Simulation summary

formula & symmetry & case & functional & electronic density of states near the Fermi level (within about 0.4 eV) [states/eV per atom] \\
\hline
rocksalt indium monophosphide & - & - & SOGGA & 0.491 \\
La3NPBi & P21/m & neutral La vacancy (5-fold site), 24-atom cell & HSE06 & 0.397 \\
RhMoTaTi & F$\bar{4}$3m, cubic & - & HSE06 & 0.346 \\
BiSnIn$_{2}$Au$_{2}$ & R3m, rhombohedral & neutral tin on the bismuth site, 24-atom cell & r²SCAN & 0.364 \\